Crystal & Case & Method & Remark & 0 K thermochemical threshold energy [eV] \\
\hline
gas-phase ion-pair formation e⁻ + StBu → tBu⁺ + S⁻ + e⁻ & parent molecule: tert-butanethiyl radical & r²SCAN-D4//ωB97X-D3(BJ) & not checked against measurements & 7.46 \\
dipolar dissociation (DD) channel e⁻ + GeH(NH2)3 → [NH2]⁻ + [GeH(NH2)2]⁺ + e⁻ (gas phase) & - & B2GP-PLYP-D3(BJ)//ωB97X-D3(BJ) & not checked against measurements & 9.28 \\